1. Cu2RuHf3 [P4/mmm, No. 123], neutral Ru-on-Cu antisite defect (RuCu), 24-atom supercell: r2SCAN mean outward shift of the defect site's first shell of neighbours -0.009 Å, largest shift of a host atom 0.064 Å
2. AgNCO [P21/m, No. 11], neutral O-site vacancy (VO), 32-atom supercell: r2SCAN+D3(BJ) mean outward shift of the defect site's first shell of neighbours -0.053 Å, largest shift of a host atom 1.296 Å
3. Li2SnGeS4 [Cm], neutral Ge vacancy, 32-atom cell: HSE06 mean outward shift of the defect site's first shell of neighbours 0.116 Å, largest shift of a host atom 1.169 Å
4. BaCaGeS4 [P21/m], neutral Ca vacancy, 56-atom cell: r2SCAN mean outward shift of the defect site's first shell of neighbours 0.153 Å, largest shift of a host atom 0.496 Å